| crystal | symmetry | case | theory | remark | result |
|---|---|---|---|---|---|
| Ag2Cu | - | slab cut parallel to the (0001) plane, ~13 Å thick ({111} of the parent cubic lattice), outermost Ag replaced by Mg | WC | - | electronic DOS in a window of about ±0.2 eV centered on the Fermi energy 0.373 states/eV per atom |
| AgCd | - | slab cut parallel to the (11-20) plane, thickness ~8 Å, Zn replacing the outermost Ag atoms | PBEsol | doubtful | electronic DOS in a window of about ±0.2 eV centered on the Fermi energy 0.320 states/eV per atom |
| orthorhombic Ag2Al2Cu | Immm, no. 71 | (010) face, slab thickness = 3.9 Å | PBEsol | - | electronic DOS in a window of about ±0.2 eV centered on the Fermi energy 0.527 states/eV per atom |
| rhombohedral CGe2Si | R3m, no. 160 | (11-20) face, slab thickness = 8.8 Å | rSCAN | - | electronic DOS in a window of about ±0.2 eV centered on the Fermi energy 0.257 states/eV per atom |
| AuCu3-type YSn3 | Pm-3m | (111) surface, 5.4 Å film | PBEsol | doubtful | electronic DOS in a window of about ±0.2 eV centered on the Fermi energy 0.613 states/eV per atom |
| Fe2SSe | P4mm | sheet, 3 layers | LDA | doubtful | electronic DOS in a window of about ±0.2 eV centered on the Fermi energy 0.633 states/eV per atom |
| CsCl-type BeNi | - | (110) face, slab thickness = 11.0 Å | vdW-DF-cx | - | electronic DOS in a window of about ±0.2 eV centered on the Fermi energy 0.407 states/eV per atom |
| orthorhombic AlCuTi2 | Pmmm, no. 47 | (110) face, slab thickness = 4.7 Å | PBEsol | - | electronic DOS in a window of about ±0.2 eV centered on the Fermi energy 1.384 states/eV per atom |
| hexagonal C2NbSi | P63mc, no. 186 | - | PBEsol | - | electronic DOS in a window of about ±0.2 eV centered on the Fermi energy 0.423 states/eV per atom |
| hexagonal NiRe3 | P63/mmc, no. 194 | (0001) face, slab thickness = 8.7 Å | PW91 | - | electronic DOS in a window of about ±0.2 eV centered on the Fermi energy 0.616 states/eV per atom |
| rhombohedral Co2Fe3 | R-3m, no. 166 | (0001) face, slab thickness = 12.3 Å | PBEsol | - | electronic DOS in a window of about ±0.2 eV centered on the Fermi energy 0.841 states/eV per atom; spin polarization near the Fermi level -61.53 %; largest atomic spin magnetic moment 2.625 μ_B |
| orthorhombic B2FeNi | Pmn21, no. 31 | (100) face, slab thickness = 6.1 Å | LDA | doubtful | electronic DOS in a window of about ±0.2 eV centered on the Fermi energy 0.572 states/eV per atom |
| rhombohedral C2CrTi | R-3m, no. 166 | (10-10) face, slab thickness = 4.3 Å | PBE | doubtful | electronic DOS in a window of about ±0.2 eV centered on the Fermi energy 0.804 states/eV per atom |
| hexagonal InSc2 | P63/mmc, no. 194 | - | PBE+D2 | - | electronic DOS in a window of about ±0.2 eV centered on the Fermi energy 1.373 states/eV per atom |
| C49 Si2Zr | - | (001) face, slab thickness = 9.1 Å | PBE | doubtful | electronic DOS in a window of about ±0.2 eV centered on the Fermi energy 0.326 states/eV per atom |
| orthorhombic AuGe2Zn | Pmn21, no. 31 | (100) face, slab thickness = 8.0 Å | LDA | - | electronic DOS in a window of about ±0.2 eV centered on the Fermi energy 0.339 states/eV per atom |
| Co2FeSi | Fm-3m | - | r2SCAN | doubtful | electronic DOS in a window of about ±0.2 eV centered on the Fermi energy 0.207 states/eV per atom; spin polarization near the Fermi level 36.51 % |
| IrGe | - | (001) film, about 9 Å thick | rSCAN | - | electronic DOS in a window of about ±0.2 eV centered on the Fermi energy 0.414 states/eV per atom |
| RhPt | P4/mmm | - | PBE | - | electronic DOS in a window of about ±0.2 eV centered on the Fermi energy 1.683 states/eV per atom; ⟨vF⟩ 4.343 10⁵ m/s |
| orthorhombic Ge2NiPd | Pmn21, no. 31 | - | PBEsol | - | electronic DOS in a window of about ±0.2 eV centered on the Fermi energy 0.274 states/eV per atom |
| orthorhombic MoTi | Cmmm, no. 65 | (010) face, slab thickness = 9.3 Å | PBEsol | - | electronic DOS in a window of about ±0.2 eV centered on the Fermi energy 1.158 states/eV per atom |
| cubic BiInIr | F-43m, no. 216 | (110) face, slab thickness = 9.1 Å | r2SCAN | - | electronic DOS in a window of about ±0.2 eV centered on the Fermi energy 0.500 states/eV per atom |
| trigonal MoO2V | P-3m1, no. 164 | - | PBEsol | doubtful | electronic DOS in a window of about ±0.2 eV centered on the Fermi energy 0.590 states/eV per atom; ⟨vF⟩ 5.537 10⁵ m/s |
| orthorhombic Ag3Cd | Pnnm, no. 58 | (100) face, slab thickness = 7.5 Å | PBEsol | - | electronic DOS in a window of about ±0.2 eV centered on the Fermi energy 0.367 states/eV per atom |
| monoclinic MoSi6W2 | C2/m, no. 12 | (100) face, slab thickness = 15.7 Å | PBEsol | - | electronic DOS in a window of about ±0.2 eV centered on the Fermi energy 0.340 states/eV per atom |
| rhombohedral ordered In0.5Ga0.5Bi | R-3m, no. 166 | (11-20) face, slab thickness = 6.4 Å | WC | doubtful | electronic DOS in a window of about ±0.2 eV centered on the Fermi energy 0.533 states/eV per atom |
| monoclinic CGe4PbSi3Sn | Cm, no. 8 | - | PW91 | - | electronic DOS in a window of about ±0.2 eV centered on the Fermi energy 0.138 states/eV per atom |
| Heusler AlNbRu2 | - | - | rev-vdW-DF2 | - | electronic DOS in a window of about ±0.2 eV centered on the Fermi energy 0.076 states/eV per atom |
| O1-CoO2 | P-3m1 | - | PBE+D3(BJ) | doubtful: the pseudopotential, basis or grid may have caused an error | electronic DOS in a window of about ±0.2 eV centered on the Fermi energy 0.815 states/eV per atom; spin polarization near the Fermi level -62.80 %; largest atomic spin magnetic moment 0.671 μ_B |
| AuSn | - | slab cut parallel to the (10-10) plane, thickness ~8 Å, Pd replacing the outermost Sn atoms | revPBE | - | electronic DOS in a window of about ±0.2 eV centered on the Fermi energy 0.410 states/eV per atom |
| CsCl-type RuTi | - | (110) face, slab thickness = 6.5 Å | PBEsol | - | electronic DOS in a window of about ±0.2 eV centered on the Fermi energy 0.738 states/eV per atom |
| NbMoN2 | P-6m2 | (11-20) surface, 8.7 Å film | PBEsol | - | electronic DOS in a window of about ±0.2 eV centered on the Fermi energy 0.413 states/eV per atom |